RhBe$_{3}$ (I4/mmm, No. 139); DFT (r2SCAN); density 5.69 g/cm³; energy above competing phases 52 meV/atom; cohesive energy 4.65 eV/atom; states at Fermi level 0.30 per eV per atom
Fr$_{2}$NaYF$_{6}$ (Fm$\bar{3}$m, No. 225); hybrid DFT (HSE06); static dielectric constant 8.8
CaTe$_{3}$ (Im$\bar{3}$m, No. 229); DFT (PBEsol); density 5.52 g/cm³; states at Fermi level 0.32 per eV per atom
HgZnF$_{3}$ (P$\bar{3}$1m, No. 162); hybrid DFT (HSE06); calculated least direct gap 3.80 eV